Simulation summary

- Mo8Ta3 [#12]: r2SCAN volume 16.2 Å³ per atom
- CoIr2Ru, slab model of the (100) surface, ~8 Å thick ({110} of the parent tetragonal lattice): r2SCAN (remark: doubtful) work function 5.07 eV
- Al2As8GaIn5 [#6], V_In⁰ (site 3 of 5), periodic cell with 32 atoms: HSE06 (remark: doubtful: the moment doesn't fit the electron count, so bands are partly filled on this k-mesh) calculated gap between filled and empty levels 0.000 eV, net spin moment of the cell 2.001 μB, largest spin moment on one atom 0.399 μB
- As4GeSnZn2(100) [#82], d_slab = 11.5 Å: HSEsol electron affinity 4.55 eV